DFT results

PBEsol gives Sc3ZnN (Pm-3m) a formation energy per atom of -1.04 eV atom⁻¹.